ωB97X-D3(BJ) gives gaseous TaF5(AsH3) (name: (arsine)pentafluorotantalum) a largest F-Ta-F angle of 161 degrees.